Benchmark for SrCu2O3 (Cmmm)

Debye temperature: calculated: r2SCAN 433 K | lab: 400 K (calorimetric, approximate value, low-temperature specific heat)